DFT results

compound  system  theory  remark  shortest adsorbate–surface Cl–Hf distance [Å]  shortest adsorbate–surface Ti–O distance [Å]  shortest O-H···Cl hydrogen bond length, from surface H to acceptor Cl [Å]  largest change in Ti-Cl bond length on adsorption [Å]
hydroxylated monoclinic HfO$_2$($\bar{1}$11) (2.3 terminal OH and 2.3 bridging OH per nm²) with adsorbed TiCl$_4$  0.76 intact molecules per nm²  r2SCAN+rVV10  a bond of the surface opens  2.60  1.75  2.49  0.340